| Formula | Space group | Functional | Calculated bandgap energy [eV] | measured |
|---|---|---|---|---|
| aluminum vanadium oxide AlV2O4 | I41/amd | DFT-HSE06 | 0.0 | - |
| La4B4Br5 | C2/m | DFT-HSE06 | 0.0 | - |
| silver vanadium fluoride AgVF6 | R-3m | DFT-HSE06 | 3.0 | - |
| KLiY2Se4 | Cmcm | r²SCAN+rVV10 | 1.9 | - |
| thallium barium tungsten fluoride Tl2BaWF8 | P-1 | DFT-HSE06 | 2.2 | - |
| NiV2O6 (nickel metavanadate) | C2/m | DFT-HSE06 | 3.7 | - |
| NbS2 (niobium disulfide) | P-6m2 | DFT-HSE06 | 0.5 | NbS2 (2H, P63/mmc): band gap = 0 eV (a metal, no gap) |
| cesium sodium indium bromide Cs2NaInBr4 | P2/m | DFT-HSE06 | 3.5 | - |
| YSc3 | Imm2 | DFT-r2SCAN | 0.0 | - |
| Cs4OF2 | Pbam | DFT-HSE06 | 3.2 | - |
| CaMnSiO4 | Cmcm | DFT-HSE06 | 4.4 | - |
| Sc3Ni2IrSn3 | P-62m | DFT-HSE06 | 0.0 | - |